Q: What does r²SCAN+U give for PdF2-type NiF2 in Pa-3, #205?
A: The maximum spin moment within an atomic sphere is 1.76 μB, the average spin splitting in the highest 1 eV of occupied states is 0.028 eV, the avg. spin splitting (CBM to CBM + 1 eV) is 0.009 eV and the altermagnetic stabilisation energy, min E_other − min EAM is 0.2 meV per magnetic atom.
When NiF2 (rutile, P42/mnm) is measured, the ordered moment is 2 μB (for Ni).

Q: What does r2SCAN meta-GGA give for Y2PdPt3Ga4 in P-4m2, #115?
A: The N_4d(EF) of Y in states/(eV·Y atom) is 0.77, the N_4d(EF) of Pd in states/(eV·Pd atom) is 0.31, the N_5d(EF) of Pt in states/(eV·Pt atom) is 0.27, the N_4s(EF) of Ga in states/(eV·Ga atom) is 0.032 and the N_4p(EF) of Ga in states/(eV·Ga atom) is 0.48.

Q: What does r2SCAN meta-GGA give for CaPtCuSi2 in I-4m2, #119?
A: The reflectance at 450 nm is 36 %, the reflectance at 550 nm is 44 %, the reflectance at 633 nm is 59 % and the reflectance at 650 nm is 58 %.

Q: What does r2SCAN meta-GGA give for Zr4Nb2C3P3 in C2/c?
A: The worst-axis resistivity scaling figure of merit ρ0 × λ is 45.5 ×10⁻¹⁶ Ω m².

Task: estimate the r²SCAN+U result for Mn3Ga2O8 in C2/m, #12.
Answer: logarithmic volume derivative of the magnetic moment 0.21 and bulk modulus 114 GPa

Task: estimate the r2SCAN meta-GGA result for Ni8N in Fm-3m.
Answer: nearest-neighbour bond length d(Ni–N) 1.84 angstrom and dNN(Ni–Ni) 2.45 angstrom

Q: What does r2SCAN meta-GGA give for Y3Ir2PdSn3 in P-62m, #189?
A: The average atomic basin volume of yttrium from Bader analysis is 14.8 Å³, the average atomic basin volume of iridium from Bader analysis is 27.8 Å³, the average atomic basin volume of palladium from Bader analysis is 21.4 Å³ and the average atomic basin volume of tin from Bader analysis is 23.1 Å³.

Q: What does r²SCAN+rVV10 give for Sr2ZnSb2 in Cmc21?
A: The formation enthalpy is -0.99 eV atom⁻¹.

Task: estimate the r2SCAN meta-GGA result for Sr2Ir3CuSb4 in P-4m2, #115.
Answer: D(EF) with spin-orbit interaction 0.48 per eV per atom

Q: What does r2SCAN meta-GGA give for Fe3Si in P63/mmc?
A: The N_3d(EF) of Fe in states/(eV·Fe atom) is 0.59 and the N_3p(EF) of Si in states/(eV·Si atom) is 0.28.

Task: estimate the r²SCAN+rVV10 result for SeI2Cl6 in C2/c, #15.
Answer: nearest-neighbour bond length d(Se–Cl) 2.17 angstrom and nearest-neighbour bond length d(I–Cl) 2.51 angstrom

Q: What does r2SCAN meta-GGA give for TiTaMoRh in F-43m, #216?
A: The nearest-neighbour bond length d(Ta–Mo) is 2.73 angstrom and the nearest-neighbour bond length d(Ti–Rh) is 2.73 angstrom.

Q: What does r2SCAN meta-GGA give for In2Sn7 in P-31m, #162?
A: The In 5s orbital occupancy per atom is 1.4, the occupied In 5s band center relative to the Fermi level is -4.40 eV, the In 5p orbital occupancy per atom is 1.7, the occupied In 5p band center relative to the Fermi level is -4.08 eV, the Sn 5s orbital occupancy per atom is 1.7 and the occupied Sn 5s band center relative to the Fermi level is -6.44 eV.

Q: What does r2SCAN meta-GGA give for TiNbCu4 in Immm, #71?
A: The unscreened plasma frequency is 4.45 eV, the root mean square (RMS) electron velocity on the Fermi surface is 4.95 ×10⁵ m/s, the ρλ is 13.3 ×10⁻¹⁶ Ω m², the minimum plasma energy ħω_p is 3.43 eV, the ħω_p (max) is 5.97 eV and the resistivity–mean free path product along the best axis is 8.47 ×10⁻¹⁶ Ω m².

Q: What does r²SCAN+rVV10 give for C10H16I2N2O2 in P2_1/c, #14?
A: The average C Bader charge is 0.04 e, the average H Bader charge is 0.37 e, the average O Bader charge is -1.23 e, the average N Bader charge is -1.21 e and the average I Bader charge is -0.70 e.

Q: What does r²SCAN+rVV10 give for RbInNpCl6 in P42nm?
A: The effective DOS Nv (T = 300 K) is 1.1e+20 cm⁻³, the energy offset ΔE to the next same-spin valence band is 0.08 eV and the energy distance to the opposite-spin VBM is 0.19 eV.

Task: estimate the r²SCAN+U result for CrMoO3 in R-3.
Answer: shear modulus 89.8 GPa, E-modulus 236 GPa, Poisson ratio 0.32, theoretical density 6.02 g/cm³, bulk modulus 213 GPa and Ranganathan–Ostoja-Starzewski anisotropy index 1.0

Q: What does r2SCAN meta-GGA give for La2RuAg in Amm2, #38?
A: The worst-axis resistivity scaling figure of merit ρ0 × λ is 21.2 ×10⁻¹⁶ Ω m².

Q: What does r2SCAN meta-GGA give for Sc5Hf in C2/m, #12?
A: The worst-axis resistivity scaling figure of merit ρ0 × λ is 26.6 ×10⁻¹⁶ Ω m².

Q: What does r2SCAN meta-GGA give for La2Pd2O7 in Fd-3m, #227?
A: The stiffness coefficient c11 is 259 GPa, the stiffness coefficient c12 is 137 GPa and the stiffness coefficient c44 is 91.3 GPa.

Task: estimate the r2SCAN meta-GGA result for FeNi2Pd6 in P-3.
Answer: worst-axis resistivity scaling figure of merit ρ0 × λ 15.3 ×10⁻¹⁶ Ω m² and transport spin polarization 51 %

Task: estimate the r2SCAN meta-GGA result for BaTiTeO6 in P-31c, #163.
Answer: Ti quadrupolar coupling magnitude 6.79 MHz, highest-frequency Ti NQR line 1.45 MHz, principal EFG component Vzz at the Te site 0.00 ×10²¹ V/m², principal EFG component Vzz at the O site 9.06 ×10²¹ V/m², quadrupole asymmetry parameter for oxygen 0.13 and O quadrupolar coupling magnitude 5.61 MHz

Q: What does r2SCAN meta-GGA give for AgGa2Al5 in I4/mmm, #139?
A: The ε′(633 nm) is -48 and the ε2 at 633 nm is 28.

Task: estimate the r2SCAN meta-GGA result for Rb2Li2PbO4 in C2/m, #12.
Answer: convex hull distance ΔE_hull 0.0 meV atom⁻¹, E_coh per atom 3.67 eV atom⁻¹, theoretical density 5.83 g/cm³ and E_form (SOC) -1.547 eV atom⁻¹